rev-vdW-DF2 gives the band of the C-H stretch of CH bonded to three Si (one mode per cell) at the reacting site after the step PH3(g) → PH2* + H* (at the two atoms of one dimer (bare Si and bare C)) on Si(001)-2×1 surface without adsorbates (2.4 nm² cell) (remark: not checked against measurements; the product may have lower forms) an IR intensity per cell with the field normal to the surface of 0.1 km/mol. rev-vdW-DF2 predicts that the band of the antisymmetric C-H stretch of CH3 bonded to Si (24 modes per cell) on α-cristobalite SiO2(101) with 2.4 OSiMe3 and 2.4 OH per nm² (1.6 nm² cell) (remark: not checked against measurements; one of several forms of this termination) has an IR intensity per cell with the field normal to the surface of 33 km/mol. r2SCAN+rVV10 predicts that the band of the bend of NH bonded to two Si (the highest in wavenumber of 3 such; one mode per cell) on NH$_{2}$/NH-terminated amorphous Si$_{3}$N$_{4}$ (4.3 NH$_{2}$/nm², 4.3 NH/nm²) (1.2 nm² cell) (remark: not checked against measurements; one small patch, and a learned potential made the glass) has an IR intensity per cell with the field normal to the surface of 2.5 km/mol.